compound; space group; system; functional; remark; result
hydroxylated monoclinic HfO2(-111) surface (2.3 terminal OH/nm², 2.3 bridging OH/nm²); -; "N atom (bonded to C and Mo; one of 2 alike) of intact adsorbed Mo(NtBu)2(NMe2)2, surface coverage 0.57 nm⁻²"; r2SCAN ΔSCF on r2SCAN+rVV10 geometries; its lab check passed, but had no case like this; N 1s binding energy (referenced to the vacuum level of the adsorbate-free surface, calibrated to one measured line) 402.08 eV
AlN(10-10) surface with one terminal Al-F bond per top-layer Al and one terminal N-H bond per top-layer N; -; etch step *Al + *NH + HF(g) + HF(g) → *Al-F + *NH-H + HF(g) (HF splitting its H-F bond over Al and NH, with a second HF as the proton's relay), 0.93 nm² surface cell; r2SCAN+rVV10; the product has a lower form; "length of the newly formed Al–F bond in the product 1.75 Å; length of the newly formed N–H bond in the product 1.04 Å"
monoclinic gallium(III) oxide; -; complex of an Al substitutional on Ga and a Fe substitutional on Ga (Al_Ga–Fe_Ga), charge +1, spin 2, on the Ga site with 6 O at a mean 2.00 Å and the Ga site with 6 O at a mean 2.00 Å, about C1 symmetry, nucleus: O with 1 Fe at 1.86 Å and 2 Ga at 1.88 to 1.89 Å, 1.86 Å from the atom with the most spin; DD-PBE0 on HSE06 geometries; the ground state is unsure; "¹⁷O isotropic hyperfine coupling constant -6.38 MHz; A_dip(¹⁷O) (A∥ = A_iso + 2A_dip) -2.90 MHz; nuclear quadrupole coupling constant of ¹⁷O 6.81 MHz; spin-up minus spin-down electron count in the atom's Voronoi cell 0.042 electrons"
interstitial O near the interface of Hf0.5Zr0.5O2/SiO2 on Si(001); -; 0.1 Å into the amorphous Hf0.5Zr0.5O2 from interface 2, the first interface of SiO2 with Hf0.5Zr0.5O2, bonded to 1 Si + 2 Zr at charge 0, bonded to 1 Si + 2 Zr at charge -2; HSE06 hybrid DFT; "one site in one model; the defect moves or rebonds away from this site"; "total spin moment in charge state 0 0.00 μ_B; nearest-neighbour distance of the O atom (O–Si), q = 0 1.634 Å; IAO partial charge on O (charge state 0) -0.90 e"
reaction Ru(cyclo[C(C(CH3)2)CHCHC(CH3)CHCH])* → Ru* + cyclo[C(C(CH3)2)CHCHC(CH3)CHCH]* on Ru(10-11); -; -; harmonic transition-state theory on r2SCAN+rVV10//rev-vdW-DF2; "the same calculation in rev-vdW-DF2 missed its lab check on barriers; an adsorbate's ring lies on the surface, and has nearly left its metal"; "log10 of the rate constant of the forward reaction in s⁻¹ at 200 °C -1.5; log10 of the rate constant of the forward reaction in s⁻¹ at 300 °C 0.9; log10 of the rate constant of the forward reaction in s⁻¹ at 400 °C 2.6"
4H-silicon carbide; -; complex of an Al substitutional on Si and a Sc substitutional on Si (Al_Si–Sc_Si), 4H polytype, charge -1, spin 1/2, on the hexagonal site of Si and the quasi-cubic site of Si, about Cs symmetry, nucleus: Si with 4 C at 1.85 to 1.91 Å, 3.36 Å from the atom with the most spin, mean of 2 alike; PBEsol on HSE06 geometries; the isotropic part lacks core polarization; "A_iso(²⁹Si) 2.59 MHz; anisotropic part b of the silicon-29 hyperfine interaction (where A∥ = a + 2b) -0.26 MHz"
reaction AlH3(N(CH3)3)* → AlH2(N(CH3)3)* + H* on Al-terminated Al3Ti(110) precovered with 15.0 F per nm²; -; surface cell area 1.4 nm²; rev-vdW-DF2; "this method missed its lab check on clean surfaces' barriers; the surface itself rearranges; the layer rearranges into a lower form than its reference; an adsorbed state may be short-lived; it may split as it lands; the layer has a lower arrangement that the search missed; the barrier may be far too high, as the path may not begin at the reactant's lowest pose; counts from the reactant's rearranged layer; the top may be too high, as its layer is in a higher form than the reactant's; may include a further rebuilding of the surface"; forward barrier Ea,fwd, referenced to the adsorbed reactant 0.97 eV
a-In-Ga-O (cation ratio In:Ga = 1:2); -; "O atom (neighbours Ga at 1.86 Å (which has 4 O), In at 2.09 Å (5 O), In at 2.18 Å (4 O); 2.62 Å from the defect) at an O vacancy holding one H (charge -1; as H on metal; the missing O was bonded to 2 In and 1 Ga; nearest metals In at 1.6 Å, Ga at 1.8 Å, In at 2.5 Å, Ga at 3.1 Å and Ga at 3.3 Å)"; HSE06 on r2SCAN geometries; "such values missed their lab check; a learned potential made the glass; metals trap two of the electrons, and in HSE06 such forms are almost never as stable as charge +1"; "oxygen-17 quadrupolar coupling C_Q 4.50 MHz; electric-field-gradient (EFG) asymmetry η 0.63"
Be-substituted Si (Fd-3m, dopant site fraction 3.12%, dopant density 1.5×10²¹ cm⁻³); -; periodic neutral impurities, r2SCAN lattice of the undoped host, spin-orbit coupling neglected; TASK on r2SCAN geometries; the same calculation in HSE06 missed its lab check; "Drude effective mass for an equal density of holes in the rigid bands of the undoped host 0.402 mₑ; unscreened plasma energy of the undoped host in the rigid-band approximation at the same hole concentration 3.26 eV"
a-Ga-Zn-O (cation ratio Ga:Zn = 5:1); -; "O atom (bonded to 3 Ga and 1 Zn; to 2 Ga and 1 Zn without the defect; 2.22 Å from the defect) at an O vacancy holding one H (charge +1; as H on metal; the missing O was bonded to 3 Ga; nearest metals Ga at 1.6 Å, Ga at 1.9 Å, Ga at 2.3 Å, Ga at 3.2 Å and Ga at 3.6 Å)"; r2SCAN meta-GGA; "such values missed their lab check; a learned potential made the glass; includes a lasting rearrangement of the glass"; "oxygen-17 quadrupolar coupling C_Q 4.14 MHz; electric-field-gradient (EFG) asymmetry η 0.42"
m-zirconium dioxide; -; complex of a C substitutional on O and a C substitutional on O (C_O–C_O), charge 0, on the O site with 4 Zr at 2.15 to 2.27 Å and the O site with 3 Zr at 2.05 to 2.16 Å, atom: C with 1 C at 1.37 Å and 4 Zr at 2.16 to 2.52 Å, part of the defect; HSE06 ΔSCF on r2SCAN geometries; such values missed their lab check; C 1s core-level shift with respect to the carbon interstitial in the +4 charge state -9.74 eV
H-passivated Si(100)-2×1 surface made up of H–Si–Si–H dimers; -; "band of the C-C stretch of CH3 bonded to C (mixed with the rock of CH3 bonded to C; the highest in wavenumber of 3 such; one mode per cell) at the reacting site after the step Si-H* + Hf(NEtMe)4 → Si-Hf(NEtMe)3* + HNEtMe, cell area 1.2 nm²"; GGA-PBEsol; "not checked against measurements; the product may have lower forms"; infrared band strength per cell for out-of-plane polarisation 1.1 km/mol
bixbyite In2O3; Ia-3; F on O's site next to a vacancy of In, on the In site with 6 O neighbours at a mean 2.19 Å, net spin 1 μB at charge +1 and 0 μB at charge 0; r2SCAN meta-GGA; "one charge is never the lowest (negative U); a lower electronic state was found; such values missed their lab check"; "Franck–Condon energy EFC in final charge state +1, from the ground-state geometry of initial charge state 0 0.99 eV; Huang–Rhys factor on the q = +1 potential energy surface, starting from the q = 0 structure 29; effective phonon energy ħΩ in charge state +1, along the +1/0 configuration coordinate 29 meV; Franck–Condon energy EFC in final charge state 0, from the ground-state geometry of initial charge state +1 1.21 eV; Huang–Rhys factor on the q = 0 potential energy surface, starting from the q = +1 structure 37; effective phonon energy ħΩ in charge state 0, along the +1/0 configuration coordinate 29 meV"
first transition state in the aqueous cleavage of the Si-C bond of Si(OSiH3)(OH)2-CH3 (a cluster model of a low-k organosilicate) by water (helped by NH3); -; "3 further explicit waters, etchant at 1 mol/L, associative path; at this point: Si-O forms and H transfer"; B3LYP-D4/C-PCM; -; "length of the Si–C bond to the leaving group 1.875 Å; unsigned wavenumber of the imaginary mode 733 cm-1; length of the partially formed Si-O bond 1.961 Å; entering group–reaction centre–leaving group angle 89 deg"
α-cristobalite SiO2(101) with 4.9 F per nm², then modified (O replaced by 2 F: 3.7 per nm²); -; recoil ejection of OSiF3 from the surface, one run with OSiF3 recoiling as a unit at an initial 13.1 eV along the outward normal, bound to the surface by 1 O–Si bond, its O starting 2.54 Å below the uppermost atom, 1.63 nm² supercell at 0 K; r2SCAN molecular dynamics; -; "E_kin,⊥(OSiF3) at t = 11.96 fs 10.96 eV; E_kin,⊥(OSiF3) at t = 22.94 fs 8.33 eV; E_kin,⊥(OSiF3) at t = 37.41 fs 5.30 eV; E_kin,⊥(OSiF3) at t = 53.76 fs 2.88 eV; E_kin,⊥(OSiF3) at t = 80.18 fs 1.71 eV; E_kin,⊥(OSiF3) at t = 106.7 fs 1.65 eV"
(0001) surface of α-Al2O3, hydroxylated with 5.1 terminal and 5.1 bridging OH per nm²; -; "reaction O-H* + Si2Cl6 → O-Si(SiCl3)Cl2* + HCl (first ligand exchange; SiCl3 = trichlorosilyl), 1.37 nm² supercell"; transition-state theory on HSE06-D3(BJ)//r2SCAN+rVV10; "r2SCAN+rVV10 missed its lab check on barriers; a higher saddle may lie on the way"; "log10 of the reaction rate per free site (s⁻¹) from the gas phase at 1 Torr and 200 °C 4.0; log10 of the reaction rate per free site (s⁻¹) from the gas phase at 1 Torr and 300 °C 3.2; log10 of the reaction rate per free site (s⁻¹) from the gas phase at 1 Torr and 400 °C 2.6; base-10 logarithm of the forward reaction rate constant (s⁻¹) from the adsorbed complex at 100 °C 9.8; base-10 logarithm of the forward reaction rate constant (s⁻¹) from the adsorbed complex at 200 °C 10.1; base-10 logarithm of the forward reaction rate constant (s⁻¹) from the adsorbed complex at 300 °C 10.4"
a-HfO2 on a-SiO2; -; "Hf atom (bonded to 6 O at 2.01 to 2.81 Å; 2.0 Å from the defect's centre; 4.8 Å into the amorphous HfO2 from the other interface) at an O vacancy (charge 0; 5.5 Å into the amorphous HfO2 from the interface) in a stack"; HSE06 ΔSCF; "atoms' shifts narrowly missed their lab check; one small model of the interface; the frozen core made Hf's shifts 21% too large in test molecules"; Hf 4f binding energy shift with respect to the same atom without the defect -0.81 eV
rs-CaO (16-f.u. supercell, 4 Ca replaced with Mg); -; one SQS configuration, stress-free cell, SG Cm, axes ordered a ≤ b ≤ c (pseudocubic), single domain, 0 K, fixed strain; r2SCAN+rVV10 with PBEsol's Born charges and ε∞; not checked against measurements; "large-signal permittivity along c over ±1 MV/cm 20.8; electric polarisation induced by a 1 MV/cm field in the less polarisable sense of the c axis 1.49 μC/cm²; energy-storage density W at E = 1 MV/cm (E ∥ c, stiffer polarity) 0.73 J/cm³; field-induced polarization at 1 MV/cm along c (softer field polarity) 2.01 μC/cm²; stored energy density at 1 MV/cm along c (softer field polarity) 1.12 J/cm³"
amorphous In-Ga-Zn oxide (In:Ga:Zn = 4:1:1); -; O atom (bonded to 1 In and 2 Ga at 1.82 to 2.20 Å), defect-free, quenched sample 6; LAK on r2SCAN geometries; "such values missed their lab check; a learned potential made the glass"; oxygen-17 quadrupolar coupling C_Q 5.54 MHz
InGaZnO4; P2/m; Mg on Zn's site next to N on O's site, with its cations ordered, on the O site with 2 Ga + 2 Zn neighbours at a mean 1.99 Å, net spin 1 μB at charge +2 and 0 μB at charge +1, in a metastable form at charge +1; DD-r2SCAN; "one charge is never the lowest (negative U); the pair isn't bound at some charges"; "configuration-coordinate difference ΔQ between the q = +2 and q = +1 equilibrium geometries 2.71 amu^½ Å; max. atomic displacement, +2/+1 0.18 Å"
a-In-Zn-O (cation ratio In:Zn = 2:1); -; "O atom (bonded to 2 In and 2 Zn; 2.76 Å from the defect) at an O vacancy holding two H (charge 0; as two H on metals; the missing O was bonded to 1 In and 2 Zn; nearest metals Zn at 2.0 Å, In at 2.1 Å, Zn at 2.3 Å, In at 3.4 Å and In at 3.4 Å)"; LAK on r2SCAN geometries; "such values missed their lab check; a learned potential made the glass"; oxygen-17 quadrupolar coupling C_Q 2.32 MHz
amorphous Cu50Zr50 with one Zr atom replaced by V; -; arithmetic mean over sites; r2SCAN meta-GGA; "not checked against measurements; a learned potential made the glass; only 1 site gave a value; sites were chosen for an easy hop of the host's atom"; "vacancy binding energy, Eb, with a neighbouring Zr vacancy (positive if attractive) -0.23 eV; hopping barrier to a neighbouring vacant Zr site 0.79 eV"
otherwise clean InP(111)A-2x2; -; reaction C2H5* + H* → C2H6(g) (recombinative desorption) at two bonded surface atoms (In-C2H5 and P-H), 1.80 nm² surface cell; ωB97M-V//r2SCAN+rVV10; "r2SCAN+rVV10 missed its lab check on barriers; a higher saddle may lie on the way"; "forward reaction barrier, Ea,fwd 1.90 eV; reverse activation barrier measured from the adsorbed final state 2.42 eV"
titanium monosilicide; Pnma; Ga diffusion via vacancies, Si-site substitution plus Si vacancy, b < c < a cell convention; r2SCAN meta-GGA; this method missed its lab check; activation energy for diffusion with a frozen-in vacancy concentration 3.00 eV